First-principles data

Within r2SCAN, bismuth substituting for zirconium in monoclinic zirconium dioxide (space group P2₁/c) is found to have a shortest Bi–O separation, defect charge +1 of 2.08 Å and a displacement of Bi from the lattice site in charge state +1 of 0.04 Å.